Computed values

1. rhombohedral Hf₂CO [R-3m, No. 166], point defect V_Hf×, vs. pure elements, 28 atoms/cell: PBEsol energy of formation 2.49 eV
2. HgSiCSe, point defect Se_Si× in a sheet, supercell of 36 atoms at an in-plane biaxial strain of +1.5%, chemical potentials of the pure elements: PBE energy of formation -1.09 eV